First-principles data

Crystal  Symmetry  System  Theory  Remark  Result
Pb7S3Se3Te  R3m  +2% biaxial strain in the (0001) plane, other dimensions held  DFT-r2SCAN  -  E_strained − E_unstrained 7.931 meV/atom; mean in-plane stress (negative in compression) 2.164 GPa
trigonal Sc6AsN5  No. 157  (0001)-plane biaxial strain: +1%, cell clamped out of plane  DFT-r2SCAN  -  E_strained − E_unstrained 2.935 meV/atom; mean in-plane stress (negative in compression) 2.913 GPa
hexagonal SiO2  No. 182  [1-100] axis strained by -3%, remaining dimensions unchanged  Vashishta (force field)  -  E_strained − E_unstrained 0.586 meV/atom; σ_uniaxial (tensile > 0) -1.774 GPa
cubic In3S4  No. 227  (001)-plane biaxial strain: +2%, cell clamped out of plane  SevenNet-0 (machine-learned potential)  -  E_strained − E_unstrained 6.884 meV/atom; mean in-plane stress (negative in compression) 2.105 GPa
monoclinic Sr5CaO6  No. 12  biaxial ε∥ = -2%, (010) plane  rigid-ion Morse (force field)  -  E_strained − E_unstrained 6.416 meV/atom; mean in-plane stress (negative in compression) -3.216 GPa
rhombohedral Cd7HgS7Se  No. 160  +2% uniaxial deformation along [0001]  Stillinger-Weber (force field)  -  E_strained − E_unstrained 3.222 meV/atom; σ_uniaxial (tensile > 0) 2.054 GPa
CoNi4  R-3m  +2.4% uniaxial strain along [0001], other dimensions held  SevenNet-l3i5 (machine-learned potential)  -  E_strained − E_unstrained 7.552 meV/atom; σ_uniaxial (tensile > 0) 9.130 GPa
L12 TaCo3  No. 221  -1.5% uniaxial deformation along [111]  PET-OMAD-S (machine-learned potential)  -  E_strained − E_unstrained 3.693 meV/atom; σ_uniaxial (tensile > 0) -6.740 GPa
orthorhombic Co5Ni3  No. 65  [100] axis strained by +2.25%, remaining dimensions unchanged  DFT-r2SCAN  doubtful  E_strained − E_unstrained 3.659 meV/atom
In3GaSe4  P3m1  -2.4% uniaxial strain along [11-20]  PET-OMat-S+D3(BJ) (machine-learned potential)  -  E_strained − E_unstrained 3.121 meV/atom; σ_uniaxial (tensile > 0) -1.506 GPa
tetragonal W5Ge3  No. 140  +4.5% shear deformation between [100] and [001]  CHGNet 0.3.0 (machine-learned potential)  -  E_strained − E_unstrained 2.932 meV/atom; shear stress σs 1.431 GPa
tetragonal Cu2CdO4  No. 88  biaxial ε∥ = +3%, (001) plane  DFT-PBEsol  -  E_strained − E_unstrained 9.907 meV/atom; mean in-plane stress (negative in compression) 5.183 GPa